Computed values

## Ba3Bi2O8 [No. 166]
HSE06 results
calculated energy band gap: 2.93 eV